Computed values

r2SCAN meta-GGA gives Al₂Fe₅ (0001) (space group R3̄m) (film 11.6 angstroms in thickness) (remark: doubtful: it includes the strain energy of another functional's geometry) a surface energy of 2.46 J/m2.
r²SCAN+D3(BJ) gives AgTaHf (101) (space group P4/nmm) (film 12.8 angstroms in thickness) a surface energy of 2.49 J/m2.
PET-OMAD-S (machine-learned potential) predicts that the (100) surface of Au3InSb2 (space group I4/mmm) (5.9 Å film) has a surface energy of 0.64 J/m2.
r²SCAN+SOC predicts that RuTaSi (010) (space group P2₁/m) (film 7.4 angstroms in thickness) (remark: doubtful: it includes the strain energy of another functional's geometry) has a surface energy of 2.90 J/m2.
MS-B86bl gives the (100) surface plane of neptunium (Np) (space group P4/nmm) (film 4.6 angstroms in thickness) (remark: doubtful: it includes the strain energy of another functional's geometry) a surface energy of 2.19 J/m2.
GGA-PBEsol predicts that Al₆Co₅Ir (010) (space group Cmmm) (film 12.1 angstroms in thickness) has a surface energy of 2.41 J/m2.
DFT-LDA gives ZnHgSeTe (010) (space group Pmn2₁) (film 8.7 angstroms in thickness) a surface energy of 0.27 J/m2.
GGA-PBEsol gives NbAgRb₂S₄ (100) (space group Fddd) (film 4.4 angstroms in thickness) a surface energy of 1.02 J/m2.
PET-OMat-S (machine-learned potential) gives Ti₅GeSb₂ (101) (space group I4/mcm) (film 9.2 angstroms in thickness) a surface energy of 1.33 J/m2.
HSE06 hybrid DFT gives ZrY₅N₆ (010) (space group C2/m) (film 10.2 angstroms in thickness) (remark: doubtful: it includes the strain energy of another functional's geometry) a surface energy of 2.12 J/m2.
PET-OMat-S (machine-learned potential) gives the (100) surface of CaFeIrP2 (space group I-4m2) (5.8 Å film) (remark: doubtful: the cells may differ in a second way, such as a distortion that only some of them made, so their differences needn't come from the stated change) a surface energy of 1.27 J/m2.
r²SCAN+rVV10 predicts that the (010) surface plane of sodium nickel dioxide (NaNiO₂) (space group Pmmn) (film 9.0 angstroms in thickness) has a surface energy of 0.42 J/m2.
GGA-PBEsol gives Al₂Ti (010) (space group Pmmn) (film 3.7 angstroms in thickness) a surface energy of 1.66 J/m2.
GGA-PBEsol predicts that B2 AgLa (110) (film 13.3 angstroms in thickness) has a surface energy of 0.85 J/m2.
r2SCAN meta-GGA predicts that Al₄Ag₅ (100) (space group I4/mmm) (film 8.7 angstroms in thickness) has a surface energy of 1.05 J/m2.
BLYP predicts that Al₂Co₃Mo (101) (space group P4/mmm) (film 7.9 angstroms in thickness) (remark: doubtful: it includes the strain energy of another functional's geometry) has a surface energy of 2.19 J/m2.
PET-OMat-S (machine-learned potential) predicts that GaFeCsF₆ (112̄0) (space group P312) (film 5.4 angstroms in thickness) has a surface energy of 0.30 J/m2.
r2SCAN meta-GGA predicts that InAg₂Y₃ (101) (space group P4/mmm) (film 6.8 angstroms in thickness) has a surface energy of 1.20 J/m2.
r2SCAN meta-GGA predicts that the (010) surface of Y2IrNi (space group Amm2) (3.9 Å film) has a surface energy of 1.33 J/m2.
PET-MAD-S 1.6 (machine-learned potential) gives NbAlCN (112̄0) (space group P3m1) (film 6.4 angstroms in thickness) a surface energy of 1.87 J/m2.
PET-OMat-S (machine-learned potential) gives Al₂Cu₃Pd₄ (101̄0) (space group P3̄m1) (film 10.9 angstroms in thickness) a surface energy of 1.61 J/m2.
HSE06 hybrid DFT predicts that NiCo₂TaSi₅ (112̄0) (space group P3m1) (film 7.6 angstroms in thickness) (remark: doubtful: it includes the strain energy of another functional's geometry) has a surface energy of 2.12 J/m2.
DFT-LDA predicts that In₂MgPo₄ (101) (space group I4̄2m) (film 11.4 angstroms in thickness) (remark: doubtful: it includes the strain energy of another functional's geometry) has a surface energy of 0.40 J/m2.
r2SCAN meta-GGA predicts that Hf₂N₂Se (112̄0) (space group P6₃/mmc) (film 7.2 angstroms in thickness) has a surface energy of 1.42 J/m2.
r2SCAN meta-GGA gives Ir₅WTi₆ (010) (space group Cmmm) (film 19.3 angstroms in thickness) a surface energy of 2.05 J/m2.
r²SCAN+SOC predicts that PtSrBa (110) (space group F4̄3m) (film 5.3 angstroms in thickness) (remark: doubtful: it includes the strain energy of another functional's geometry) has a surface energy of 0.49 J/m2.
r2SCAN meta-GGA gives PdCo₆Fe (112̄0) (space group P3m1) (film 6.3 angstroms in thickness) a surface energy of 2.13 J/m2.
r²SCAN+SOC gives CuZr₄Sc (101) (space group P4/mmm) (film 12.3 angstroms in thickness) (remark: doubtful: it includes the strain energy of another functional's geometry) a surface energy of 1.78 J/m2.
MACE-MPA-0 (machine-learned potential) gives TaZn₂N₃ (100) (space group Cmc2₁) (film 9.7 angstroms in thickness) a surface energy of 0.90 J/m2.
HSE06 hybrid DFT predicts that V₂Sc (110) (space group I4/mmm) (film 9.0 angstroms in thickness) (remark: doubtful: it includes the strain energy of another functional's geometry) has a surface energy of 2.13 J/m2.
HSE06 hybrid DFT predicts that Pd₄Ti (001) (space group I4/m) (film 3.8 angstroms in thickness) (remark: doubtful: it includes the strain energy of another functional's geometry) has a surface energy of 1.57 J/m2.
BEEF-vdW gives the (100) surface of Ca6AuZn5 (space group Cmmm) (7.7 Å film) (remark: doubtful: it includes the strain energy of another functional's geometry) a surface energy of 0.71 J/m2.